Simulation summary

The reaction Ru(tmm)(CO)3 → Ru(tmm)(CO)2* + CO* (Ru(tmm)(CO)3 = tricarbonyl(trimethylenemethane)ruthenium) at a full inhibitor layer of aniline (bound by aniline → C6H6N* + ½ H2; 1.9 per nm²), less one molecule per cell, on bare ruthenium(0001) (1.57 nm² cell) was studied in r2SCAN+rVV10, where its qB(reacting C, TS) from Bader charge analysis equals 0.73 e.
Within r2SCAN+rVV10, the reaction C3H8(g) → CH(CH3)2* + H* (dissociative adsorption) at two neighbouring atoms of a step's edge (bare Si and bare Si) on otherwise hydrogen-terminated 4H-SiC(000-1) surface with steps one bilayer high (2.62 nm² cell) is found to have a net charge of the reacting C atom from Bader analysis of the transition state of -0.34 e and a net charge of the reacting H atom from Bader analysis of the transition state of 0.06 e.
Within r2SCAN+rVV10, the reaction HfCp(NMe2)3 → C11H22HfN3* + H* (by C-H scission; HfCp(NMe2)3 = (cyclopentadienyl)tris(dimethylamido)hafnium) at a full inhibitor layer of methanesulfonic acid (bound by MeSO3H → CH3SO3* + ½ H2; 6.1 per nm²), less one molecule per cell, on bare tungsten(110) (1.48 nm² cell) (remark: the inhibitors move aside, over an unknown barrier) is found to have a qB(reacting C, TS) from Bader charge analysis of -0.34 e and a qB(reacting H, TS) from Bader charge analysis of -0.14 e.